First-principles data

[r2SCAN meta-GGA] an O vacancy near the interface of amorphous Al2O3 on amorphous InGa3Zn2O8, 2.6 Å into the amorphous InGa3Zn2O8 from interface 1 (remark: one site in one model; shallow levels aren't counted; includes a wider rearrangement of the stack; a lower structure may be missing): stable charge across the gap of amorphous InGa3Zn2O8 = 2 e
[TASK] extra H atom at an interstitial site near the amorphous HfO2/amorphous InGa3Zn2O8 interface, depth of 0.9 Å in amorphous InGa3Zn2O8 from interface 2, 1 O neighbor(s) in charge state +1, 1 Hf and 2 Zn neighbor(s) in charge state -1 (remark: one site in one model; shallow levels aren't counted): stable charge across the gap of amorphous InGa3Zn2O8 = 1 e